Q: What does r²SCAN+rVV10 give for CaCs<sub>2</sub>Br<sub>4</sub> [I4/mmm]?
A: The average electron effective mass is 0.39 m₀.